Calculated properties

## trigonal Hf₄Cr₂CN [P3̄m1]
optB88-vdW results
net magnetization: 0.58 Bohr magnetons per atom